{"compound": "sapphire (Al2O3)", "system": "chromium at the aluminum position (CrAl), charge -1, spin 2, about C1 symmetry, nucleus: O with 3 Al at 1.80 to 1.92 Å and 1 Cr at 2.20 Å, 2.2 Å from the atom with the most spin", "method": "DFT-HSE06", "net p spin on the atom (in its PAW sphere) [electrons]": 0.024}
{"compound": "m-HfO2", "system": "nitrogen–lanthanum complex (NO–LaHf), charge -1, spin 1/2, on the O site with 4 Hf at a mean 2.20 Å, about C1 symmetry, nucleus: N with 3 Hf at 2.17 to 2.24 Å and 1 La at 2.42 Å, part of the defect and with the most spin", "method": "DFT-HSE06", "remark": "this charge is never the stable one", "net p spin on the atom (in its PAW sphere) [electrons]": 0.519}